Calculated properties

Q: What does GGA-PBEsol give for Ca3CdHg2 (space group P-3m1)?
A: The enthalpy of formation is -0.54 eV per atom.

Q: What does MS2 give for Ga4As3Sb (space group I-42m) (remark: doubtful: it includes the strain energy of another functional's geometry)?
A: The enthalpy of formation is -0.28 eV per atom.

Q: What does r²SCAN give for hexagonal NbTiN₂ (space group P6̄m2)?
A: The enthalpy of formation is -1.46 eV per atom.

Q: What does GGA-PBE give for Ti2CuAl (space group P4/mmm)?
A: The enthalpy of formation is -0.26 eV per atom.